Computed values

Q: What does r²SCAN+rVV10 give for amorphous Ta76Bi24 oxide (remark: a learned potential made the glass; this method failed its lab check; its conductivities tend to be low)?
A: The κAF(300 K) is 0.598 W/m·K and the 300 K thermal diffusivity is 0.280 mm²/s.

Task: estimate the r²SCAN+rVV10 result for amorphous arsenic-tellurium-selenium (5 at.% As, 25 at.% Te and 70 at.% Se) (remark: a learned potential made the glass; this method failed its lab check; its conductivities tend to be low).
Answer: κAF(300 K) 0.127 W/m·K and 300 K thermal diffusivity 0.103 mm²/s

Q: What does r²SCAN+rVV10 give for a-Hf25.6Si5.7Al2.4O66.3 (remark: a learned potential made the glass; this method failed its lab check; its conductivities tend to be low)?
A: The κAF(300 K) is 0.749 W/m·K and the 300 K thermal diffusivity is 0.312 mm²/s.

Task: estimate the r²SCAN+rVV10 result for amorphous Si59Ba28Mg13 oxide (remark: a learned potential made the glass; this method failed its lab check; its conductivities tend to be low).
Answer: κAF(300 K) 0.585 W/m·K and 300 K thermal diffusivity 0.318 mm²/s

Task: estimate the r²SCAN+rVV10 result for a-Si21.4La9.3Al5O64.3 (remark: a learned potential made the glass; this method failed its lab check; its conductivities tend to be low).
Answer: κAF(300 K) 0.714 W/m·K and 300 K thermal diffusivity 0.369 mm²/s

Task: estimate the r²SCAN+rVV10 result for a-ZTO (Sn:Zn = 65:35) (remark: a learned potential made the glass; this method failed its lab check; its conductivities tend to be low).
Answer: κAF(300 K) 0.818 W/m·K and 300 K thermal diffusivity 0.319 mm²/s

Task: estimate the r²SCAN+rVV10 result for amorphous germanium-silicon-selenium (35 at.% Ge, 26 at.% Si and 39 at.% Se) (remark: a learned potential made the glass; this method failed its lab check; its conductivities tend to be low).
Answer: κAF(300 K) 0.223 W/m·K and 300 K thermal diffusivity 0.152 mm²/s

Q: What does r²SCAN+rVV10 give for a-La14.3Zr11.1Ti10.4O64.3 (remark: a learned potential made the glass; this method failed its lab check; its conductivities tend to be low)?
A: The κAF(300 K) is 0.847 W/m·K and the 300 K thermal diffusivity is 0.357 mm²/s.

Task: estimate the r²SCAN+rVV10 result for a-Si27.8Zn8.3O63.9 (remark: a learned potential made the glass; the cells have voids; this method failed its lab check; its conductivities tend to be low).
Answer: κAF(300 K) 0.800 W/m·K and 300 K thermal diffusivity 0.455 mm²/s

Task: estimate the r²SCAN+rVV10 result for a-Hf18.3Si8.1La3.7Ti3.7O66 (remark: a learned potential made the glass; this method failed its lab check; its conductivities tend to be low).
Answer: κAF(300 K) 0.668 W/m·K and 300 K thermal diffusivity 0.294 mm²/s

Q: What does r²SCAN+rVV10 give for amorphous Hf87Lu13 oxide (remark: a learned potential made the glass; this method failed its lab check; its conductivities tend to be low)?
A: The κAF(300 K) is 0.846 W/m·K and the 300 K thermal diffusivity is 0.332 mm²/s.

Task: estimate the r²SCAN+rVV10 result for a-Zr17.2Hf10.3La6.9O65.5 (remark: a learned potential made the glass; this method failed its lab check; its conductivities tend to be low).
Answer: κAF(300 K) 0.871 W/m·K and 300 K thermal diffusivity 0.357 mm²/s

Task: estimate the r²SCAN+rVV10 result for a-As3Se7 (remark: a learned potential made the glass; this method failed its lab check; its conductivities tend to be low).
Answer: κAF(300 K) 0.142 W/m·K and 300 K thermal diffusivity 0.106 mm²/s

Task: estimate the r²SCAN+rVV10 result for amorphous Sb25Se54Te21 (remark: a learned potential made the glass; this method failed its lab check; its conductivities tend to be low).
Answer: κAF(300 K) 0.170 W/m·K and 300 K thermal diffusivity 0.133 mm²/s

Q: What does r²SCAN+rVV10 give for amorphous Ge31Si22Te30Se17 (remark: a learned potential made the glass; this method failed its lab check; its conductivities tend to be low)?
A: The κAF(300 K) is 0.157 W/m·K and the 300 K thermal diffusivity is 0.122 mm²/s.

Q: What does r²SCAN+rVV10 give for amorphous germanium-silicon-tellurium (20 at.% Ge, 31 at.% Si and 49 at.% Te) (remark: a learned potential made the glass; this method failed its lab check; its conductivities tend to be low)?
A: The κAF(300 K) is 0.141 W/m·K and the 300 K thermal diffusivity is 0.115 mm²/s.

Q: What does r²SCAN+rVV10 give for a-In17.4Ge8.3Sn7.2Zn4.9O62.1 (remark: a learned potential made the glass; this method failed its lab check; its conductivities tend to be low)?
A: The κAF(300 K) is 0.757 W/m·K and the 300 K thermal diffusivity is 0.303 mm²/s.

Q: What does r²SCAN+rVV10 give for a-Ta22Ge7.7O70.3 (remark: a learned potential made the glass; this method failed its lab check; its conductivities tend to be low)?
A: The κAF(300 K) is 0.638 W/m·K and the 300 K thermal diffusivity is 0.297 mm²/s.

Task: estimate the r²SCAN+rVV10 result for a-La18.2Hf7.3Y5.8Ta5.1O63.5 (remark: a learned potential made the glass; this method failed its lab check; its conductivities tend to be low).
Answer: κAF(300 K) 0.746 W/m·K and 300 K thermal diffusivity 0.333 mm²/s

Q: What does r²SCAN+rVV10 give for amorphous C46H32Si22 at 2.333 g/cm³ (remark: a learned potential made the glass; this method failed its lab check; its conductivities tend to be low)?
A: The κAF(300 K) is 0.906 W/m·K and the 300 K thermal diffusivity is 0.459 mm²/s.

Task: estimate the r²SCAN+rVV10 result for Al<sub>2</sub>O<sub>3</sub>–BaO–ZrO<sub>2</sub>–SiO<sub>2</sub> glass (24.2 mol% Al<sub>2</sub>O<sub>3</sub>, 31.1 mol% BaO, 24.8 mol% ZrO<sub>2</sub>, 19.9 mol% SiO<sub>2</sub>) (remark: a learned potential made the glass; this method failed its lab check; its conductivities tend to be low).
Answer: κAF(300 K) 0.672 W/m·K and 300 K thermal diffusivity 0.335 mm²/s

Q: What does r²SCAN+rVV10 give for amorphous germanium-selenium (32 at.% Ge and 68 at.% Se) (remark: a learned potential made the glass; this method failed its lab check; its conductivities tend to be low)?
A: The κAF(300 K) is 0.152 W/m·K and the 300 K thermal diffusivity is 0.120 mm²/s.

Task: estimate the r²SCAN+rVV10 result for a-Zr16Bi8W8O68 (remark: a learned potential made the glass; this method failed its lab check; its conductivities tend to be low).
Answer: κAF(300 K) 0.651 W/m·K and 300 K thermal diffusivity 0.303 mm²/s

Task: estimate the r²SCAN+rVV10 result for a-Nb18.8La13.6O67.5 (remark: a learned potential made the glass; this method failed its lab check; its conductivities tend to be low).
Answer: κAF(300 K) 0.676 W/m·K and 300 K thermal diffusivity 0.316 mm²/s